Simulation summary

r2SCAN+rVV10 run on Cu(NH3)2(C2N3)2 in P21/c finished: elongation ratio of the Wulff shape = 1.96, flatness of the crystal's equilibrium form = 1.15, dominant facet family's share of the equilibrium crystal shape (ECS) area = 38 %, mean specific surface energy of the Wulff polyhedron = 0.20 J m⁻², E_f of a 5 nm nanoparticle = 0.055 eV per atom, sphericity (Wulff construction) = 0.82
DFT (r2SCAN) run on Ni3Sn-type Ti3In finished: elongation ratio of the Wulff shape = 1.06, flatness of the crystal's equilibrium form = 1, dominant facet family's share of the equilibrium crystal shape (ECS) area = 47 %, mean specific surface energy of the Wulff polyhedron = 1.864 J m⁻², E_f of a 5 nm nanoparticle = 0.086 eV per atom, sphericity (Wulff construction) = 0.95
DFT (r2SCAN) run on HfZr4N5 in I4/m finished: elongation ratio of the Wulff shape = 1, flatness of the crystal's equilibrium form = 1, mean specific surface energy of the Wulff polyhedron = 1.59 J m⁻², E_f of a 5 nm nanoparticle = -1.763 eV per atom, sphericity (Wulff construction) = 0.81
r2SCAN+rVV10 run on LiSn4Te5 in I4/mmm finished: elongation ratio of the Wulff shape = 1.08, flatness of the crystal's equilibrium form = 1, dominant facet family's share of the equilibrium crystal shape (ECS) area = 36 %, mean specific surface energy of the Wulff polyhedron = 0.35 J m⁻², E_f of a 5 nm nanoparticle = -0.298 eV per atom, sphericity (Wulff construction) = 0.93
DFT (r2SCAN) run on FeNi3Be2 in P4/mmm finished: elongation ratio of the Wulff shape = 1, flatness of the crystal's equilibrium form = 1, dominant facet family's share of the equilibrium crystal shape (ECS) area = 53 %, mean specific surface energy of the Wulff polyhedron = 2.60 J m⁻², E_f of a 5 nm nanoparticle = -0.135 eV per atom, sphericity (Wulff construction) = 0.94
DFT (r2SCAN) run on Ir3Ge4 in C2/m finished: elongation ratio of the Wulff shape = 1.17, flatness of the crystal's equilibrium form = 1.01, dominant facet family's share of the equilibrium crystal shape (ECS) area = 29.2 %, mean specific surface energy of the Wulff polyhedron = 1.35 J m⁻², E_f of a 5 nm nanoparticle = -0.100 eV per atom, sphericity (Wulff construction) = 0.94
r2SCAN+rVV10 run on Hf3SnC in Cmcm finished: elongation ratio of the Wulff shape = 1.02, flatness of the crystal's equilibrium form = 1.203, dominant facet family's share of the equilibrium crystal shape (ECS) area = 39 %, mean specific surface energy of the Wulff polyhedron = 2.08 J m⁻², E_f of a 5 nm nanoparticle = -0.446 eV per atom, sphericity (Wulff construction) = 0.92
r2SCAN+rVV10 run on K2NaInAs2 in Ibam finished: elongation ratio of the Wulff shape = 1.03, flatness of the crystal's equilibrium form = 1.86, dominant facet family's share of the equilibrium crystal shape (ECS) area = 50 %, mean specific surface energy of the Wulff polyhedron = 0.40 J m⁻², E_f of a 5 nm nanoparticle = -0.554 eV per atom, sphericity (Wulff construction) = 0.864